DFT results

Formula & Case & Method & Remark & Result \\
\hline
Ti in place of one Si atom 2.8 Å below the Si/Ti-terminated C54-TiSi2(131) surface & axes chosen so that a < b < c & rev-vdW-DF2 & this method missed its lab check on pure metals & substitution energy E$_{sub}$ (Ti on the Si site, elemental solid reference states) 0.55 eV; E$_{segr}$ from a like site at 4.6 Å depth to this site (negative if exothermic) -0.25 eV \\
Rh(110) with one top-layer Rh atom replaced by Ge & - & BEEF-vdW on rescaled rev-vdW-DF2 geometries & the same calculation in rev-vdW-DF2 missed its lab check on pure metals & substitution energy E$_{sub}$ (Ge on the Rh site, elemental solid reference states) -1.97 eV; E$_{segr}$ from a like site at 5.2 Å depth to this site (negative if exothermic) -1.15 eV \\
Ir(100) with one top-layer Ir atom replaced by Ag & - & BEEF-vdW on rescaled rev-vdW-DF2 geometries & the same calculation in rev-vdW-DF2 missed its lab check on pure metals; the real surface reconstructs, unlike this one & substitution energy E$_{sub}$ (Ag on the Ir site, elemental solid reference states) -0.15 eV; E$_{segr}$ from a like site at 3.8 Å depth to this site (negative if exothermic) -1.63 eV \\
single molybdenum atom substituted into the copper lattice 1.8 Å beneath the (100) face & - & RPBE on rescaled rev-vdW-DF2 geometries & the same calculation in rev-vdW-DF2 missed its lab check on pure metals & substitution energy E$_{sub}$ (Mo on the Cu site, elemental solid reference states) 1.71 eV; E$_{segr}$ from a like site at 5.4 Å depth to this site (negative if exothermic) 0.01 eV \\
Sn_Si in CoSi$_2$(111) (Si termination, depth 6.1 Å) & - & r2SCAN+rVV10 on rescaled rev-vdW-DF2 geometries & the same calculation in rev-vdW-DF2 missed its lab check on pure metals; the thin clean slab is slightly more stable with its upper planes slid & E$_{sub}$ (Sn replacing Si, solid α-Sn and solid Si references) 1.85 eV \\
N in place of one Si atom in the top plane of the Mo/Si-terminated tetragonal MoSi2(110) surface & N relaxes off the site & r2SCAN+rVV10 on rescaled rev-vdW-DF2 geometries & the same calculation in rev-vdW-DF2 missed its lab check on pure metals & ΔE$_{sub}$ (N from NH$_3$(g) − 3/2 H$_2$(g), Si to Si(s)) 1.66 eV; E$_{segr}$ from a like site at 4.5 Å depth to this site (negative if exothermic) -2.56 eV \\
Cu at an Ta site in a-Ta$_{50}$N$_{32}$O$_{18}$ & sample mean, one value per site & RPBE on r2SCAN geometries & not checked against measurements; a learned potential made the glass & substitutional defect formation energy (bulk Cu and bulk Ta reservoirs) 0.93 eV \\
substitutional Cu at the Nb site 4.1 Å below the Si-terminated NbSi$_2$(10$\bar{1}$2) surface & - & r2SCAN+rVV10 on rescaled rev-vdW-DF2 geometries & the same calculation in rev-vdW-DF2 missed its lab check on pure metals & substitution energy E$_{sub}$ (Cu on the Nb site, elemental solid reference states) 3.64 eV \\
substitutional Ge at the Mo site 1.5 Å below the Si-terminated Mo$_3$Si(110) surface & Ge moves off-site on relaxation & rev-vdW-DF2 & this method missed its lab check on pure metals & substitution energy E$_{sub}$ (Ge on the Mo site, elemental solid reference states) 0.65 eV; E$_{segr}$ from a like site at 4.1 Å depth to this site (negative if exothermic) -1.03 eV \\
stepped Ru(10$\bar{1}$5) with one Ru atom at a depth of 2.3 Å replaced by Ga & - & BEEF-vdW on rescaled rev-vdW-DF2 geometries & the same calculation in rev-vdW-DF2 missed its lab check on pure metals & ΔE$_{sub}$ (Ga from GaH$_3$(g) − 3/2 H$_2$(g), Ru to Ru(s)) -1.74 eV; E$_{segr}$ from a like site at 3.9 Å depth to this site (negative if exothermic) -0.24 eV \\
Sb_Si in IrSi(011) (Si termination, depth 4.5 Å) & shortest axis b, longest axis c & rev-vdW-DF2 & this method missed its lab check on pure metals; a whole plane shifted sideways, so it may depend on the slab's size & ΔE$_{sub}$ (Sb from SbH$_3$(g) − 3/2 H$_2$(g), Si to Si(s)) -0.09 eV \\
C in place of one Ni atom 2.1 Å below the Al/Ni-terminated NiAl(110) surface & C relaxes off the site & BEEF-vdW on rescaled rev-vdW-DF2 geometries & the same calculation in rev-vdW-DF2 missed its lab check on pure metals; metastable, as the impurity lies over 1 eV lower away from the site & energy of substituting carbon from gaseous CH$_4$ less 2 H$_2$ for nickel, with the removed atom going to ferromagnetic solid nickel 4.62 eV; E$_{segr}$ from a like site at 4.2 Å depth to this site (negative if exothermic) -0.13 eV \\
single oxygen atom substituted into the aluminum lattice 4.7 Å beneath the (111) face & O moves off-site on relaxation & RPBE on rescaled rev-vdW-DF2 geometries & the same calculation in rev-vdW-DF2 missed its lab check on pure metals & O_Al defect formation energy with chemical potentials from gas-phase H$_2$O minus H$_2$ for O and the elemental solid for Al -0.14 eV \\
stepped Mo(321) with one Mo atom at a depth of 4.0 Å replaced by Ta & - & BEEF-vdW on rescaled rev-vdW-DF2 geometries & the same calculation in rev-vdW-DF2 missed its lab check on pure metals & substitution energy E$_{sub}$ (Ta on the Mo site, elemental solid reference states) -0.50 eV \\
Ge in place of one Al atom 5.4 Å below the Al-terminated Al3Ti(110) surface & - & rev-vdW-DF2 & this method missed its lab check on pure metals & substitution energy E$_{sub}$ (Ge on the Al site, elemental solid reference states) -0.09 eV \\
Ga_Si in NiSi$_2$(111) (Si termination, depth 3.0 Å) & - & BEEF-vdW on rescaled rev-vdW-DF2 geometries & the same calculation in rev-vdW-DF2 missed its lab check on pure metals & ΔE$_{sub}$ (Ga from GaH$_3$(g) − 3/2 H$_2$(g), Si to Si(s)) -1.57 eV; E$_{segr}$ from a like site at 4.6 Å depth to this site (negative if exothermic) -0.01 eV \\
Br substituted for one Ta atom 3.3 Å beneath the N-terminated (10$\bar{1}$1) surface of ε-TaN & - & r2SCAN+rVV10 on rescaled rev-vdW-DF2 geometries & the same calculation in rev-vdW-DF2 missed its lab check on pure metals & Br_Ta defect formation energy with chemical potentials fixed by gas-phase HBr minus ½ H$_2$ for Br and the elemental solid for Ta 7.30 eV \\
Mo substituting for one Rh atom at a depth of 0.2 Å in Al/Rh-terminated RhAl(110) & - & rev-vdW-DF2 & this method missed its lab check on pure metals & substitution energy E$_{sub}$ (Mo on the Rh site, elemental solid reference states) 2.80 eV; E$_{segr}$ from a like site at 4.3 Å depth to this site (negative if exothermic) 0.13 eV \\
Ni-terminated δ-Ni$_2$Si(100) with Ga substituted for one first-layer Ni atom & shortest axis b, longest axis c & rev-vdW-DF2 & this method missed its lab check on pure metals; the clean slab may be magnetic & E$_{sub}$ (Ga from GaH$_3$(g) − 3/2 H$_2$(g), Ni to FM bulk Ni) -1.75 eV \\
Al at an W site in a-Ru$_{46}$W$_{28}$N$_{26}$ & sample mean, one value per site & r2SCAN & not checked against measurements; a learned potential made the glass; only 2 sites gave a value & substitutional defect formation energy (bulk Al and bulk W reservoirs) -0.52 eV \\
Al/Co-terminated CoAl(110) with one Al atom 2.1 Å below the surface replaced by Mo & - & RPBE on rescaled rev-vdW-DF2 geometries & the same calculation in rev-vdW-DF2 missed its lab check on pure metals & substitution energy E$_{sub}$ (Mo on the Al site, elemental solid reference states) 1.08 eV; E$_{segr}$ from a like site at 4.1 Å depth to this site (negative if exothermic) -0.55 eV \\
N in place of one Ni atom in the top plane of the ferromagnetic Ni(111) surface & N moves off-site on relaxation & BEEF-vdW on rescaled rev-vdW-DF2 geometries & the same calculation in rev-vdW-DF2 missed its lab check on pure metals; metastable, as the impurity lies lower away from the site & E$_{sub}$ (N from NH$_3$(g) − 3/2 H$_2$(g), Ni to FM bulk Ni) 2.00 eV; E$_{segr}$ from a like site at 4.0 Å depth to this site (negative if exothermic) -0.87 eV \\
single molybdenum atom substituted into the platinum lattice 2.3 Å beneath the (111) face & - & r2SCAN+rVV10 on rescaled rev-vdW-DF2 geometries & the same calculation in rev-vdW-DF2 missed its lab check on pure metals & substitution energy E$_{sub}$ (Mo on the Pt site, elemental solid reference states) -2.05 eV; E$_{segr}$ from a like site at 4.6 Å depth to this site (negative if exothermic) -0.16 eV \\
S in place of one Si atom in the top plane of the Si-terminated PtSi(011) surface & axes b < a < c & r2SCAN+rVV10 on rescaled rev-vdW-DF2 geometries & the same calculation in rev-vdW-DF2 missed its lab check on pure metals; metastable, as the impurity lies lower away from the site & S_Si defect formation energy with chemical potentials from gas-phase H$_2$S minus H$_2$ for S and the elemental solid for Si 0.20 eV; E$_{segr}$ from a like site at 5.1 Å depth to this site (negative if exothermic) -1.84 eV \\
Ni/Si-terminated NiSi(111) with one Ni atom 0.5 Å below the surface replaced by Cl & shortest axis b, longest axis c, chlorine relaxes out of the lattice site & BEEF-vdW on rescaled rev-vdW-DF2 geometries & the same calculation in rev-vdW-DF2 missed its lab check on pure metals; metastable, as the impurity lies lower away from the site & E$_{sub}$ (Cl from HCl(g) − ½ H$_2$(g), Ni to FM bulk Ni) 0.60 eV \\
Br in place of one Si atom in the top plane of the Si-terminated MnP-type RhSi(011) surface & shortest axis b, longest axis c & r2SCAN+rVV10 on rescaled rev-vdW-DF2 geometries & the same calculation in rev-vdW-DF2 missed its lab check on pure metals & Br_Si defect formation energy with chemical potentials fixed by gas-phase HBr minus ½ H$_2$ for Br and the elemental solid for Si 0.30 eV \\
Mo at an Ru site in a-Ru$_{50}$Ta$_{50}$ & sample mean, one value per site & PBEsol on r2SCAN geometries & not checked against measurements; a learned potential made the glass; only 2 sites gave a value & substitutional defect formation energy (bulk Mo and bulk Ru reservoirs) 0.66 eV \\
Si/Ti-terminated TiSi(210) with one outermost Si atom replaced by As & axes b < c < a & BEEF-vdW on rescaled rev-vdW-DF2 geometries & the same calculation in rev-vdW-DF2 missed its lab check on pure metals & ΔE$_{sub}$ (As from AsH$_3$(g) − 3/2 H$_2$(g), Si to Si(s)) -1.66 eV; E$_{segr}$ from a like site at 5.0 Å depth to this site (negative if exothermic) -1.35 eV \\
Si_Ta antisite 3.3 Å below the Si-terminated TaSi$_2$(10$\bar{1}$2) surface & - & r2SCAN+rVV10 on rescaled rev-vdW-DF2 geometries & the same calculation in rev-vdW-DF2 missed its lab check on pure metals; metastable, as a structure with a displaced host atom lies lower & substitution energy E$_{sub}$ (Si on the Ta site, elemental solid reference states) 3.86 eV; E$_{segr}$ from a like site at 4.2 Å depth to this site (negative if exothermic) -0.52 eV \\
one antimony atom substituting for silicon in the uppermost plane of the silicon-terminated (112) face of tetragonal WSi$_2$ & - & BEEF-vdW on rescaled rev-vdW-DF2 geometries & the same calculation in rev-vdW-DF2 missed its lab check on pure metals & ΔE$_{sub}$ (Sb from SbH$_3$(g) − 3/2 H$_2$(g), Si to Si(s)) -2.12 eV; E$_{segr}$ from a like site at 4.4 Å depth to this site (negative if exothermic) -2.91 eV \\
Br in place of one Si atom in the top plane of the Ru/Si-terminated CsCl-type RuSi(110) surface & Br moves off-site on relaxation & RPBE on rescaled rev-vdW-DF2 geometries & the same calculation in rev-vdW-DF2 missed its lab check on pure metals & Br_Si defect formation energy with chemical potentials fixed by gas-phase HBr minus ½ H$_2$ for Br and the elemental solid for Si 0.61 eV; E$_{segr}$ from a like site at 4.2 Å depth to this site (negative if exothermic) -4.89 eV \\
C in place of one Ti atom 5.1 Å below the Si/Ti-terminated Ti5Si3(0001) surface & C relaxes off the site & rev-vdW-DF2 & this method missed its lab check on pure metals & E$_{sub}$ (C from CH$_4$(g) − 2 H$_2$(g), Ti to Ti(s)) 3.24 eV \\